Calculated properties

Crystal; Symmetry; System; Theory; Strain energy [meV atom⁻¹]; Half-trace of the in-plane stress tensor (compression negative) [GPa]
CuCrS2; R3m, #160; (0001) biaxial strain, ε = +2%; PET-OMat-S (machine-learned potential); 6.109; 2.917